First-principles data

the aqueous cleavage of the Al-P bond of AlCl2(H2O)-PH2 (a cluster model of AlP) by HCl, 3 further explicit waters, etchant at 1 mol/L, its parts already together, a path on which the metal first binds the new group by DLPNO-CCSD(T)/CBS//B3LYP-D4 plus ωB97M-V/SMD solvation (remark: this method missed its lab check; the change with temperature is unreliable; the metal has fewer neighbors than in many solids, so may react far more easily than its film; the metal may hold too few waters; ωB97M-V's barriers on metals are below measured ones) -> decadic logarithm of the Eyring–Polanyi rate per bond in s⁻¹ at 80 °C with the pre-formed etchant complex at 1 mol dm⁻³ 5.1
the reaction SiHCl3* → SiHCl2* + Cl* on Si-terminated Mo3Si(110) precovered with 7.4 Br per nm², 1.35 nm² cell by optB88-vdW//rev-vdW-DF2 (remark: the same calculation in rev-vdW-DF2 missed its lab check on clean surfaces' barriers; an adsorbed state may be short-lived; the barrier may be too high, as the path starts above the reactants' lowest state; the layer rearranges into a higher form than its reference, and a lower one may exist; a lower path may have been missed) -> reverse barrier referenced to the products adsorbed separately 0.44 eV
Ge(001)-(2×1):H surface (termination intact outside the sites involved), band of the symmetric stretch of H bonded to B and Ge (mixed with the antisymmetric stretch of H bonded to B and Ge; one mode per cell) at the reacting site after the step B2H6(g) → BH3* + BH3(g) (at the two atoms of one dimer (bare Ge and bare Ge)), supercell cross-section 2.6 nm² by DFT (PBEsol) (remark: the product may have lower forms) -> harmonic vibrational frequency 1389 1/cm
the reaction Mo(CH2CHCH2)Cp(CO)2* → Mo(CH2CHCH)Cp(CO)2* + H* on Mo(110) precovered with 4.6 O per nm², 1.75 nm² cell by RPBE//rev-vdW-DF2 (remark: any barrier to entering the layer is left out) -> transition-state energy relative to the gas-phase reactant -1.20 eV
monoclinic hafnium oxide (space group P21/c), Sc–F complex (Sc_Hf–F_O), most stable geometry for each charge state by DD-r2SCAN (remark: the supercell may bias an open shell's anisotropy; not checked against measurements) -> lowest eigenvalue of the elastic dipole tensor in charge state +1, with the Fermi level at the VBM (positive for lattice expansion) -0.9 eV, middle principal elastic dipole moment at charge +1, Fermi level at VBM (sign convention: positive expands the crystal) 0.6 eV, largest principal value of the elastic dipole tensor in charge state +1 with the Fermi level at the VBM (positive for lattice expansion) 1.7 eV
ZrSSe (Se-Zr-S from the bottom) on ZrS2 bilayer with the ZrS2 layer on AbC and the ZrSSe layer on CbA sites, site letters run upward, cations lowercase and anions uppercase, layers constrained to equal in-plane lattice constants by rev-vdW-DF2 (remark: not checked against measurements; sensitive to the choice of valence shells) -> total energy relative to the AbC AcB stacking 65.26 meV per unit cell, van der Waals gap (distance between facing atomic planes) 3.521 Å
clean (110) surface of InAs, reaction AsH2C(CH3)3(g) → AsHC(CH3)3* + H* (dissociative adsorption; AsHC(CH3)3 goes to the In atom and H to the As atom) at two bonded surface atoms (bare In and bare As), periodic surface cell, 1.57 nm² by RPBE//r2SCAN+rVV10 (remark: r2SCAN+rVV10 missed its lab check on barriers) -> activation barrier from the adsorbed state 1.11 eV, transition-state energy relative to the separated reactants 1.05 eV, reverse reaction barrier 1.00 eV
dissociation of adsorbed CHCHO into adsorbed C2H2 and O on Rh(100) by optB88-vdW//rev-vdW-DF2 (remark: the same calculation in rev-vdW-DF2 missed its lab check) -> forward barrier Ea,fwd, referenced to the adsorbed reactant 1.14 eV
amorphous In-Zn oxide (In:Zn = 2:1), defect-free by HSE06 ΔSCF on r2SCAN geometries (remark: such values missed their lab check; a learned potential made the glass) -> highest value over 8 quenched samples of the change in the mean O 1s less Zn 2p binding-energy difference relative to crystalline ZnO -0.36 eV, 1σ scatter of the shift in mean BE(O 1s) − mean BE(Zn 2p) over 8 quenched structures 0.07 eV
(10-10) face of beta-Si3N4 carrying 4.5 NH2 and 4.5 NH groups per square nanometer, etch step (*N)SiF3 + H2O(g) → *NH + SiF3(OH)(g) (H2O breaking the last Si-N back bond; once the site has reacted with 2 HF; the site also has a dative bond to *NH2), supercell cross-section 1.32 nm² by r2SCAN+rVV10 -> Si-O distance at the transition state (a bond that the reaction forms) 1.82 Å, N-H distance at the transition state (a bond that the reaction forms) 1.52 Å, oxygen–hydrogen separation in the transition state for the bond that breaks 1.09 Å, Si-N distance at the TS (shorter of the two bonds cleaved) 1.88 Å, Si-N distance at the TS (longer of the two bonds cleaved) 2.53 Å, ν_imag(TS) (lower bound) 506 1/cm
perovskite SrHfO3 supercell of 8 formula units with 2 Sr replaced by Gd and another 1 Sr removed, stress-free Pm cell, most stable ordering found, pseudocubic frame with a ≤ b ≤ c, single-domain state at 0 K, strain held fixed by DFT-LDA (remark: the same calculation in r2SCAN+rVV10 missed its lab check) -> average total (electronic + ionic) dielectric constant 23.3, total (electronic + ionic) dielectric constant along a 25.4, static dielectric tensor component εbb 22.8, static dielectric constant along c 21.7
gaseous Ti(NEt2)4, name: tetrakis(diethylamido)titanium by binary-encounter-Bethe (BEB) theory on Hartree-Fock orbitals with an ωB97M-V threshold (remark: not checked against measurements) -> total ionisation cross section σ_ion for 8 eV electrons 0.379 Å², total ionisation cross section σ_ion for 10 eV electrons 1.45 Å², total ionisation cross section σ_ion for 12 eV electrons 2.85 Å², total ionisation cross section σ_ion for 15 eV electrons 7.02 Å², total ionisation cross section σ_ion for 20 eV electrons 18.7 Å², total ionisation cross section σ_ion for 30 eV electrons 36.5 Å²
MgZnSe2 (space group P-4m2), Zr on Zn's site, an ordered alloy by r2SCAN+rVV10 (remark: the spin is unsure) -> number of unpaired electrons in the +2 charge state 0.0, number of unpaired electrons in the +1 charge state 1, number of unpaired electrons in the 0 charge state 2, Zr site-projected magnetic moment inside the PAW augmentation sphere, defect charge +1 0.64 Bohr magnetons, Zr site-projected magnetic moment inside the PAW augmentation sphere, defect charge 0 1.20 Bohr magnetons
the product complex of the gas-phase protolysis WH2Cp2 + HBr → WH2CpBr + CpH, singlet by ωB97X-D3(BJ) -> W-C bond length (bond that breaks during the reaction) 2.21 Å, MBO(W–C) for the bond broken during the reaction 2.46, H-Br bond length (bond that breaks during the reaction) 4.42 Å, MBO(H–Br) for the bond broken during the reaction 0.00, distance between the W and Br atoms that become bonded in the reaction 2.61 Å, Mayer bond order for the tungsten–bromine bond established in the course of the reaction 0.85
reaction Ir(C2H4)2(acac)* → Ir(CH3C(O)CC(CH3)O)(C2H4)2* + H* on Ir(211) precovered with 7.7 O per nm², 1.82 nm² cell, acac: acetylacetonate by harmonic transition-state theory on r2SCAN+rVV10//rev-vdW-DF2 (remark: the same calculation in rev-vdW-DF2 missed its lab check on clean surfaces' barriers; may be too fast, as any rise to the separated fragments isn't counted) -> log₁₀ of the forward rate constant kf (s⁻¹) at 200 °C -2.5, log₁₀ of the forward rate constant kf (s⁻¹) at 300 °C 0.0, log₁₀ of the forward rate constant kf (s⁻¹) at 400 °C 1.8, log10(sr) at 300 °C, with sr the reactive sticking coefficient without blocking by the layer 0.0
Re_4 cluster adsorbed on Al(111), lowest-energy isomer located, incl. any surface reaction by DFT (PBEsol) (remark: the same calculation in r2SCAN+rVV10 missed its lab check; includes a reaction with the surface; rests on an intact structure that is metastable against reacting with the surface) -> detachment energy of one atom to an isolated adatom 6.98 eV
CH3NCH2 on Al-terminated NiAl(100) by rev-vdW-DF2 -> d_min(C–Al), adsorbate C to surface Al 2.07 Å, d_min(N–Al), adsorbate N to surface Al 1.97 Å, maximum C-H bond length within the adsorbate 1.11 Å, maximum C-N bond length within the adsorbate 1.51 Å
lutetium-doped Hf0.5Zr0.5O2 in the polar Pca2_1 phase, Lu on 6.25% of cation sites with compensating V_O on 1.56% of O sites, (001)-oriented film at +2% epitaxial strain, biaxial, one Hf15Zr15Lu2O63 special quasirandom structure, uniform switching through the Pbcm phase, oxygen ions passing through the cation planes by DFT (PBEsol) (remark: not checked against measurements) -> energy barrier for polarization reversal 156.4 meV per formula unit, energy difference between the reversed and initial states at fixed dopant positions 3.5 meV per formula unit, Ps along c (ΔP/2) 68.4 μC cm⁻²
cobalt (space group Fm-3m), step edge parallel to [011] between (100) terraces, vicinal model: unreconstructed (3 -1 1), single-height steps, terrace width = 3.7 Å by DFT (PBEsol) (remark: such dipoles came out smaller than the few measured ones) -> dipole moment per step-edge period μ_step (positive for a work function decrease) 0.061 D
TaN (space group P-6m2), cleavage through a sheet of Ru on Ta sites in the (10-10) plane, WC-type structure, 2.95 Ru per nm² or 1 per 4 primitive cells of the plane, neutral cell, cut between atomic planes 1.70 Å apart, with N outermost on one side and Ta on the other by r2SCAN meta-GGA (remark: r2SCAN probably overstates the clean faces' magnetism) -> maximum local magnetic moment at a rigid opening of 0.65 Å 0.57 Bohr magnetons, maximum local magnetic moment at a rigid opening of 0.9 Å 0.79 Bohr magnetons, maximum local magnetic moment at a rigid opening of 1.4 Å 0.88 Bohr magnetons, maximum local magnetic moment at a rigid opening of 2.2 Å 1.10 Bohr magnetons, largest magnetic moment on any atom after complete rigid separation 1.05 Bohr magnetons
atomic H adsorbed on Co/Si-terminated CoSi(100) precovered with 1.9 (EtCp) per nm², cell cross-section 1.56 nm^2 by rev-vdW-DF2 (remark: this method missed its lab check on clean surfaces) -> H2(g)-referenced formation energy -0.24 eV
aqueous reaction HOOCCOOH + Zr(OH)3(OZr(OH)3) → Zr(OH)3(OC(O)(C(O)(OH))) + Zr(OH)4, pure water as a continuum only, non-dissociated solutes at 1 mol/L by DLPNO-CCSD(T)/CBS//B3LYP-D4 plus ωB97M-V/SMD solvation (remark: checked against only a few measurements) -> Gibbs free energy of reaction at 25 °C 3.9 kJ/mol
bimolecular gas-phase exchange Mo(CH3)Cl3 + Al(CH3)3 → Mo(CH3)2Cl2 + Al(CH3)2Cl by ωB97X-D3(BJ) -> d(Mo–C) of the new bond in the first product 2.07 Å, Mayer bond index for the Mo-C bond formed in the first product 1.11, first product's Hirshfeld charge on molybdenum 0.64 e, length of the newly formed Al–Cl bond in the second product 2.11 Å, BO_Mayer(Al–Cl) of the new bond in product 2 1.14, Hirshfeld partial charge q(Al) in the second product 0.58 e
2-atom bismuth nucleus on the clean RuAl(110) surface, most stable structure located, not reacted with the substrate by RPBE (remark: the same calculation in r2SCAN+rVV10 missed its lab check) -> binding energy per atom relative to isolated adatoms (positive = bound) 0.02 eV, detachment energy of one atom to an isolated adatom 0.05 eV, Eb/n relative to isolated gas-phase atoms (positive = bound) 3.25 eV
a-GaZnO (Ga:Zn = 2:1), O atom (bonded to 2 Ga and 1 Zn; 3.20 Å from the defect) at an O vacancy with one H 2.0 Å away (charge -1; as H on metal; the missing O was bonded to 2 Ga and 2 Zn; the metals nearest to the vacant site are Ga at 1.5 Å, Zn at 1.6 Å, Ga at 2.0 Å, Zn at 2.7 Å and Zn at 2.8 Å) by r2SCAN meta-GGA (remark: such values missed their lab check; a learned potential made the glass; metals trap two of the electrons) -> C_Q (e²qQ/h) of ¹⁷O 5.36 MHz, η (EFG) 0.30
baddeleyite (zirconia), Y–La complex (Y_Zr–La_Zr), charge -1, spin 1/2, about C1 symmetry, nucleus: Zr with 7 O at 2.02 to 2.37 Å, 2.08 Å from the atom with the most spin by HSE06 hybrid DFT (remark: this charge is never the stable one) -> e²qQ/h (⁹¹Zr) -45.9 MHz, quadrupole asymmetry parameter 0.35, Voronoi spin population of the atom -0.017 electrons, integrated s spin density inside the atomic PAW sphere -0.003 electrons, d contribution to the site's PAW-sphere spin magnetisation -0.014 electrons
a-InGaZnO (In:Ga:Zn = 4:2:3), In atom (neighbours O at 2.11, 2.12, 2.13, 2.18, 2.19 and 2.36 Å; nearest metal Zn at 3.12 Å; 7.28 Å from the defect) at an O vacancy holding one H (charge 0; as H on metal; the missing O was bonded to 1 In, 1 Ga and 1 Zn; nearest metals Ga at 2.1 Å, Zn at 2.2 Å, In at 2.5 Å, Zn at 3.0 Å and Zn at 3.5 Å) by HSE06 on r2SCAN geometries (remark: not checked against measurements; a learned potential made the glass; it may ionize in a larger cell; this method's Ga and In couplings were 30 to 70% too small in two measured radicals; the isotropic part lacks core polarization; this form is never the stable one in HSE06) -> a_iso(¹¹⁵In) 53.7 MHz, ¹¹⁵In HFCC (smallest-magnitude principal component) 52.4 MHz, second-strongest principal hyperfine coupling to the indium-115 nucleus 52.5 MHz, ¹¹⁵In HFCC (largest-magnitude principal component) 56.1 MHz
Sn-doped m-ZrO2 (P21/c), 6.25 cat% Sn, Zr30Sn2O64 SQS supercell, one configuration, matched to the polar phase's (001) plane at +2% biaxial strain, own lowest-energy orientation by DFT-LDA (remark: not checked against measurements) -> mean strain-clamped static permittivity, electronic plus ionic 19.2, low-frequency clamped dielectric constant normal to the film, long and twofold axes in-plane 21.8, mean optical dielectric constant 5.25, smallest principal static relative permittivity, strain-clamped 16.1, intermediate principal clamped static permittivity ε^S 19.5, largest principal low-frequency dielectric constant, clamped (fixed strain) 21.9
Al(C2H5)2Cl on Al-terminated Ni2Al3(10-11) by optB88-vdW//rev-vdW-DF2 (remark: the same calculation in rev-vdW-DF2 missed its lab check) -> energy of adsorption (negative = exothermic) -1.96 eV, formation energy referenced to solid Al and gas-phase CH4, HCl and H2 -0.46 eV
monoclinic HfO2(010) between TiN(001) electrodes with 7.5 more O per nm², O atom (bonded to 3 Hf at 2.03 to 2.08 Å; 0.2 Å from the defect's centre; 4.2 Å into the monoclinic HfO2(010) from the electrode's outer plane) at an O vacancy (4.1 Å into the monoclinic HfO2(010) from the electrode's outer plane) in a stack by LAK ΔSCF on r2SCAN geometries (remark: atoms' shifts narrowly missed their lab check; one small model of the interface; includes a wider rearrangement of the stack; atoms move off their sites; the defect has rebonded away from its first site; a lower structure may be missing) -> O 1s CLS vs. the same atom with the defect absent 0.87 eV
magnesium oxide (space group Fm-3m), vacancy–F complex (V_Mg–F_O), charge 0, spin 1/2, about C4v symmetry, nucleus: Mg with 6 O at 2.04 to 2.15 Å, 2.15 Å from the atom with the most spin, mean of 4 alike by HSE06 hybrid DFT (remark: HSE06, which gave the structure, may spread the hole too far; the isotropic part lacks core polarization) -> magnesium-25 hyperfine interaction along the principal axis of weakest coupling 1.65 MHz, principal value of A(²⁵Mg) with the second-largest magnitude 2.33 MHz, magnesium-25 hyperfine interaction along the principal axis of strongest coupling 2.38 MHz
β-ZrF4(100) with one added ZrF4 unit, reaction Zr* + 4 F* + en(g) → ZrF4(en)(g) (en = ethylenediamine) at the added Zr atom (originally bonded to 6 F), 1.54 nm² cell by r2SCAN+rVV10 (remark: not checked against measurements) -> overall reaction energy, normalized per atom removed 0.13 eV